First-principles data

According to scalar-relativistic r²SCAN, a single gas-phase pair of neutral Si and Mo atoms (lowest electronic state found, relative to the separate atoms) (remark: not checked against measurements) has a pair potential V(r) at r = 1.1 Å of 66.87 eV, a pair potential V(r) at r = 1.2 Å of 42.42 eV, a pair potential V(r) at r = 1.3 Å of 26.67 eV, a pair potential V(r) at r = 1.4 Å of 16.23 eV, a pair potential V(r) at r = 1.5 Å of 9.463 eV and a pair potential V(r) at r = 1.6 Å of 5.027 eV. At the scalar-relativistic CCSD(T) level, a single gas-phase pair of neutral Ar and K atoms (lowest electronic state found, relative to the separate atoms) (remark: not checked against measurements) shows a pair potential V(r) at r = 0.45 Å of 1072.8 eV, a pair potential V(r) at r = 0.5 Å of 813.7 eV, a pair potential V(r) at r = 0.6 Å of 502.5 eV, a pair potential V(r) at r = 0.7 Å of 332.2 eV, a pair potential V(r) at r = 0.8 Å of 219.5 eV and a pair potential V(r) at r = 0.9 Å of 144.0 eV.